Computed values

crystal & space group & system & theory & Voronoi atomic spin population ρ [electrons] & PAW-sphere p spin population of the atom [electrons] & d-projected spin magnetization within the atom's PAW sphere [electrons] \\
\hline
monoclinic hafnium oxide & No. 14 & Al-Cu pair (Al$_\text{Hf}$–Cu$_\text{i}$), charge +3, spin 1/2, about C1 symmetry, nucleus: Hf with 7 O at 2.02 to 2.21 Å, 2.18 Å from the atom with the most spin & HSE06 & -0.011 & -0.001 & -0.011 \\